Calculated properties

[r2SCAN ΔSCF on r2SCAN+rVV10 geometries] bare Cu(111) slab, Br atom (bonded to 3 Cu of the surface) of reacted SiBr4 (split into Br3Si (on Cu) and Br (on Cu)), adsorbed at an areal density of 1.14/nm² (remark: not checked against measurements; other products may be lower): Br 3d5/2 core-level shift (CLS) from Br bound to Si in gas-phase SiBr4 after conversion to the vacuum scale by adding the adsorbate-free surface's work function = -2.97 eV, Br 3d5/2 CLS in the initial-state approximation, relative to Br bonded to Si in gas-phase SiBr4, after addition of the adsorbate-free slab's work function = -0.10 eV, Br 3d5/2 BE shift due to final-state effects, referenced to Br bound to Si in SiBr4 vapor (WF of the adsorbate-free surface added to the BE) = -2.87 eV
[HSE06 ΔSCF on r2SCAN+rVV10 geometries] hydroxylated monoclinic HfO2(-111), with 2.3 terminal OH and 2.3 bridging OH per nm², Br atom (in Br2Hf; bonded to Hf, and to Hf of the surface; accepting an H bond from O) of the adsorbed product of the step O-H* + O-HfBr3* → (O)2HfBr2* + HBr (earlier: HfBr4 binds at O-H and loses Br as HBr), coverage 0.76 per nm² (remark: not checked against measurements; the product may have lower forms): Br 3d5/2 core-level shift with respect to Hf-bound Br in gaseous HfBr4 = -2.42 eV
[RPBE ΔSCF on r2SCAN+rVV10 geometries] RuAl(110) (clean surface), Br atom (in BrSi; bonded to Si) of reacted SiBr4 (split into BrSi (on Ru), 2 × Br (on Al and Ru) and Br (on Ru)), adsorbed at an areal density of 1.00/nm² (remark: not checked against measurements; other products may be lower): Br 3d5/2 core-level shift (CLS) from Br bound to Si in gas-phase SiBr4 after conversion to the vacuum scale by adding the adsorbate-free surface's work function = -2.50 eV
[r2SCAN ΔSCF on r2SCAN+rVV10 geometries] Ru(0001) with one hcp-bound O atom per four top-layer Ru atoms (2×2 periodicity), Br atom (bonded to 3 Ru of the surface) of adsorbed atomic Br, adsorbed at an areal density of 0.99/nm² (remark: not checked against measurements): Br 3d5/2 core-level shift (CLS) from Br bound to H in gas-phase HBr after conversion to the vacuum scale by adding the adsorbate-free surface's work function = -3.04 eV, Br 3d5/2 CLS in the initial-state approximation, relative to Br bonded to H in gas-phase HBr, after addition of the adsorbate-free slab's work function = 1.11 eV, Br 3d5/2 BE shift due to final-state effects, referenced to Br bound to H in HBr vapor (WF of the adsorbate-free surface added to the BE) = -4.15 eV
[HSE06 ΔSCF on r2SCAN+rVV10 geometries] hydroxylated alpha-phase Al2O3 (0001) with 15.3 × 10¹⁴ bridging OH groups per cm², Br atom (bonded to 3 F, and to O of the surface) of intact adsorbed BrF3, adsorbed at an areal density of 0.73/nm² (remark: not checked against measurements; less sure, as electrons probably drifted into a level that the hole pulls down): XPS chemical shift of Br 3d5/2 vs. Br bonded to 3 F in BrF3(g) = -3.70 eV